Computed values

[BLYP] Ni5Pd3Ag2 in C2 (remark: doubtful: it includes the strain energy of another functional's geometry): mixing energy relative to Pd4Ag and Ni4Ag in the Immm structure = 33.95 meV atom⁻¹
[DFT-PBEsol] tetragonal K5LiO2Po in P4/mmm: volume per atom = 29 Å³ per atom
[hybrid DFT (HSE06)] tetragonal Hf2RhZr in P4/mmm, uniaxial [110] strain of +0.8%: frequency of the lowest Γ-point optical mode (negative values denote imaginary frequencies) = 76.17 cm⁻¹
[MS-PBEl] orthorhombic PtRhTi in Imm2: D(E) averaged from about 0.2 eV below to about 0.2 eV above E_F = 1.038 states/eV per atom, mean magnitude of the group velocity on the Fermi surface = 2.629 10⁵ m/s
[PET-OMat-S (machine-learned potential)] orthorhombic Al3AuCaGe2La2 in Amm2: frequency of the lowest Γ-point optical mode (negative values denote imaginary frequencies) = 68.61 cm⁻¹
[WC] tetragonal NiSiSr in P4/nmm: computed electronic band gap = 0.0 eV
[hybrid DFT (HSE06)] Ba2C3 in Pnnm: computed smallest direct gap = 1.641 eV
[hybrid DFT (HSE06)] K2Li2ThO4 in C2/m: computed smallest direct gap = 4.450 eV, G_H = 24.44 GPa, VRH Young's modulus = 63.34 GPa, Hill-averaged Poisson ratio = 0.296, v_L (polycrystal) = 4.354 km s⁻¹, transverse sound velocity v_t of the polycrystalline aggregate = 2.345 km s⁻¹
[DFT (r2SCAN)] Ta2AlC MAX phase in P63/mmc, +1.2% biaxial strain in the (10-10) plane (remark: without LO-TO splitting): ω_max(Γ) = 671 cm⁻¹
[AM05] monoclinic Cl4PbTl2 in C2/m: volume per atom = 35 Å³ per atom
[HISS+SOC] tetragonal HfSnTe4 in I-4: computed electronic band gap = 1.0 eV
[DFT (r2SCAN)] tetragonal CaIrNiP2 in I-4m2: heat of formation = -0.9 eV atom⁻¹
[hybrid DFT (HSE06)] monoclinic ordered Ga0.75Al0.25As0.25P0.75 in Pm: computed electronic band gap = 2.0 eV
[rev-vdW-DF2] orthorhombic S2Sc2Se in Immm: K_0 = 58 GPa
[DFT-PBEsol] tetragonal Ge2VW3 in P4/mmm: D(E) averaged from about 0.2 eV below to about 0.2 eV above E_F = 0.626 states/eV per atom, G_H = 78.81 GPa, VRH Young's modulus = 212.7 GPa, elastic stiffness constant C11 = 328.4 GPa, elastic stiffness constant C12 = 168.2 GPa, elastic stiffness constant C13 = 183.5 GPa
[MACE-MPA-0 (machine-learned potential)] trigonal GeSe3Sn2 in P3m1, ε_biax = -0.8% in the (11-20) plane: volume per atom = 26 Å³ per atom
[HISS] monoclinic BiNa2SeTe3Y in Pm: computed electronic band gap = 2.3 eV
[PET-MAD-S 1.6 (machine-learned potential)] cubic Cs3NaSe in Pm-3m (remark: without LO-TO splitting): ω_max(Γ) = 89 cm⁻¹
[DFT-PBEsol] monoclinic InNi5 in C2/m: D(E) averaged from about 0.2 eV below to about 0.2 eV above E_F = 1.387 states/eV per atom, spin polarization P close to the Fermi level = -45.18 %, G_H = 70.02 GPa, VRH Young's modulus = 187.2 GPa, maximum local spin moment = 0.300 μ_B, Hill-averaged Poisson ratio = 0.337
[rVV10] Sn2PtS5Se in P3m1: heat of formation = -0.4 eV atom⁻¹
[DFT (LDA)] HfWS2Te2 in P-6m2: volume per atom = 22 Å³ per atom
[DFT (r2SCAN)] trigonal CsNbO6Te in P312 (remark: without LO-TO splitting): ω_max(Γ) = 722 cm⁻¹
[PET-OMat-S (machine-learned potential)] rhombohedral AlBaCuPd in R3m: G_H = 11.44 GPa, VRH Young's modulus = 31.92 GPa, elastic stiffness constant C11 = 109.8 GPa, elastic stiffness constant C12 = 53.57 GPa, elastic stiffness constant C13 = 19.27 GPa, elastic stiffness constant C33 = 74.10 GPa
[SevenNet-l3i5 (machine-learned potential)] monoclinic Ag2La2O5 in C2/m: heat of formation = -1.9 eV atom⁻¹
[hybrid DFT (HSE06)] monoclinic Ag2CaS2Se2Si in C2: density ρ = 4.509 g/cc, average nearest-neighbour interatomic distance = 2.365 Å, unit-cell parameter a = 10.18 Å, lattice constant b = 7.247 Å, lattice constant c = 6.915 Å, β (conventional cell) = 133.0 °
[DFT (r2SCAN)] MnRuRhGe in F-43m: heat of formation = -0.4 eV atom⁻¹
[PET-MAD-S 1.6 (machine-learned potential)] tetragonal MgPtScZn in P4mm: volume per atom = 17 Å³ per atom
[hybrid DFT (HSE06)] tetragonal Li2NaS4Ta in P-42m, ε_biax = +4.5% in the (001) plane: computed electronic band gap = 4.2 eV
[SevenNet-l3i5 (machine-learned potential)] trigonal F6Tl2Zr in P-3m1, ε_biax = +1% in the (0001) plane: ΔE vs. the undeformed cell = 0.445 meV atom⁻¹, mean in-plane normal stress in the tension-positive convention = 0.366 GPa
[hybrid DFT (HSE06)] hexagonal iron diboride in P6/mmm, at the lattice parameters of MoB2: D(E) averaged from about 0.2 eV below to about 0.2 eV above E_F = 0.201 states/eV per atom, spin polarization P close to the Fermi level = -52.69 %, maximum local spin moment = 3.497 μ_B
[hybrid DFT (HSE06)] orthorhombic SiZn in Pnma: computed electronic band gap = 0.0 eV
[BLYP] tetragonal hafnium germanate in P-421m: average electron effective mass = 0.39 m0